DFT results

At the HSE06+BSE level, tetragonal Zr3GeO8 in I-42m ((110) plane strained biaxially by +2%, remaining dimensions unchanged) shows a lowest direct exciton binding energy of 0.594 eV, an E_opt (first bright exciton) of 5.351 eV and a BSE refractive index at 589 nm of 2.243.
At the HSE06+BSE level, rhombohedral ordered Sr0.5Ba0.5F2 in R-3m shows a lowest direct exciton binding energy of 1.197 eV, an E_opt (first bright exciton) of 7.594 eV and a BSE refractive index at 589 nm of 1.557.
At the HSE06+BSE level, cubic Li2O (lithia) in Fm-3m ((110) biaxial strain, ε = +0.8%) shows a lowest direct exciton binding energy of 0.953 eV, an E_opt (first bright exciton) of 6.099 eV and a BSE refractive index at 589 nm of 1.814. Experimentally, unstrained Li2O (Fm-3m) has a refractive index of 1.64 (at 590 nm).
At the HSE06+BSE level, monoclinic Ta2O5 (tantalum(V) oxide) in C2/m shows a lowest direct exciton binding energy of 0.750 eV, an E_opt (first bright exciton) of 4.147 eV and a BSE refractive index at 589 nm of 2.071. As measured, Ta2O5 (phase not stated) has a refractive index of 2.28 (at 400 nm).
According to HSE06+BSE, orthorhombic HfO2 (hafnium dioxide) in Pca2_1 (+1.2% shear, axes [100] and [010]) has a lowest direct exciton binding energy of 0.583 eV, an E_opt (first bright exciton) of 5.673 eV and a BSE refractive index at 589 nm of 2.254. In the lab, unstrained HfO2 (phase not stated) shows a refractive index of 1.95 (infrared).
At the HSE06+BSE level, monoclinic SrGeP2O8 in C2/m shows a lowest direct exciton binding energy of 1.215 eV and a BSE refractive index at 589 nm of 1.745.
At the HSE06+BSE level, rhombohedral TlSbF6 (thallium hexafluoroantimonate) in R-3m (+3% shear, axes [1-100] and [11-20]) shows a lowest direct exciton binding energy of 2.066 eV, an E_opt (first bright exciton) of 4.175 eV and a BSE refractive index at 589 nm of 1.745.
At the HSE06+BSE level, BiAlF6 in R-3 shows a lowest direct exciton binding energy of 1.433 eV, an E_opt (first bright exciton) of 5.641 eV and a BSE refractive index at 589 nm of 1.692.